Simulation summary

Q: What does r²SCAN+rVV10 give for MgCdSe2 [P3m1]?
A: The phonon free energy at 50 K is 28 meV atom⁻¹, the phonon free energy at 100 K is 22 meV atom⁻¹, the phonon free energy at 200 K is -1 meV atom⁻¹, the phonon free energy at 298 K is -35 meV atom⁻¹, the phonon free energy at 600 K is -183 meV atom⁻¹ and the phonon free energy at 1000 K is -439 meV atom⁻¹.

Task: estimate the r²SCAN result for NaSr<sub>3</sub>NbO<sub>6</sub> [R-3c].
Answer: phonon free energy at 50 K 53 meV atom⁻¹, phonon free energy at 100 K 51 meV atom⁻¹, phonon free energy at 200 K 39 meV atom⁻¹, phonon free energy at 298 K 19 meV atom⁻¹, phonon free energy at 600 K -82 meV atom⁻¹ and phonon free energy at 1000 K -272 meV atom⁻¹

Task: estimate the r²SCAN result for Sc<sub>2</sub>HfS<sub>5</sub> [Cmcm].
Answer: phonon free energy at 50 K 39 meV atom⁻¹, phonon free energy at 100 K 36 meV atom⁻¹, phonon free energy at 200 K 19 meV atom⁻¹, phonon free energy at 298 K -7 meV atom⁻¹, phonon free energy at 600 K -129 meV atom⁻¹ and phonon free energy at 1000 K -349 meV atom⁻¹

Q: What does r²SCAN give for Sr<sub>4</sub>(CN<sub>2</sub>)N<sub>2</sub> [Pnma]?
A: The phonon free energy at 50 K is 62 meV atom⁻¹, the phonon free energy at 100 K is 59 meV atom⁻¹, the phonon free energy at 200 K is 43 meV atom⁻¹, the phonon free energy at 298 K is 19 meV atom⁻¹, the phonon free energy at 600 K is -93 meV atom⁻¹ and the phonon free energy at 1000 K is -297 meV atom⁻¹.

Q: What does r²SCAN give for NaBa4CuO4(CO3)2 [I-42m]?
A: The phonon free energy at 50 K is 74 meV atom⁻¹, the phonon free energy at 100 K is 71 meV atom⁻¹, the phonon free energy at 200 K is 58 meV atom⁻¹, the phonon free energy at 298 K is 36 meV atom⁻¹, the phonon free energy at 600 K is -64 meV atom⁻¹ and the phonon free energy at 1000 K is -250 meV atom⁻¹.

Task: estimate the r²SCAN result for TiW<sub>7</sub> [P4/mmm].
Answer: phonon free energy at 50 K 33 meV atom⁻¹, phonon free energy at 100 K 30 meV atom⁻¹, phonon free energy at 200 K 14 meV atom⁻¹, phonon free energy at 298 K -13 meV atom⁻¹, phonon free energy at 600 K -139 meV atom⁻¹ and phonon free energy at 1000 K -365 meV atom⁻¹

Q: What does r²SCAN give for Bi2Cu2O2SeS [P4mm]?
A: The phonon free energy at 50 K is 32 meV atom⁻¹, the phonon free energy at 100 K is 26 meV atom⁻¹, the phonon free energy at 200 K is 4 meV atom⁻¹, the phonon free energy at 298 K is -29 meV atom⁻¹, the phonon free energy at 600 K is -172 meV atom⁻¹ and the phonon free energy at 1000 K is -421 meV atom⁻¹.

Task: estimate the r²SCAN result for MnSc<sub>2</sub>Se<sub>2</sub>S<sub>2</sub> [Cm].
Answer: phonon free energy at 50 K 34 meV atom⁻¹, phonon free energy at 100 K 31 meV atom⁻¹, phonon free energy at 200 K 14 meV atom⁻¹, phonon free energy at 298 K -13 meV atom⁻¹, phonon free energy at 600 K -139 meV atom⁻¹ and phonon free energy at 1000 K -365 meV atom⁻¹